DFT results

Crystal  Space group  Theory  Remark  ΔHf [eV per atom]
Ca₂TiSnO₆  P4/mmm  SevenNet-0 (machine-learned potential)  -  -2.61
TaHfWC₃  I4mm  r²SCAN  doubtful: it includes the strain energy of another functional's geometry  -0.56